{"formula": "LiBiZr2Se6", "sg": "Pmm2", "xc": "DFT-LDA", "remark": "doubtful: the gap is so narrow that the bands may be inverted", "mh* (harmonic average over directions) [mₑ]": 0.604}
{"formula": "ordered Ge0.5Si0.5O2", "sg": "Cmmm", "case": "+1.5% uniaxial strain along [100]", "xc": "GW (G0W0 from PBE)", "calculated E_gap [eV]": 5.43}
{"formula": "CuScF2Br2", "sg": "P4mm", "xc": "DFT-LDA", "remark": "doubtful: it includes the strain energy of another functional's geometry", "formation energy from the elements [eV atom⁻¹]": -2.30}
{"formula": "ordered CdS0.25Te0.75", "sg": "P-4m2", "xc": "HSE06@PBE", "calculated E_gap [eV]": 1.20}
{"formula": "GaAl5P2Sb4", "sg": "Cm", "xc": "PET-OMat-S (machine-learned potential)", "polycrystalline shear modulus in the Voigt-Reuss-Hill approximation [GPa]": 31.91, "VRH-averaged elastic modulus E [GPa]": 80.40}
{"formula": "ordered Cs0.5Rb0.5Cl0.75Br0.25", "sg": "P4mm", "xc": "GGA-PBEsol", "mean clamped-ion dielectric constant": 2.769}
{"formula": "ordered PbS0.5Se0.5", "sg": "C2/c", "xc": "DFT-LDA", "atomic volume [Å³/atom]": 26.3}
{"formula": "CsMgBr3", "sg": "P63/mmc", "xc": "PET-OMat-S (machine-learned potential)", "atomic volume [Å³/atom]": 35.1}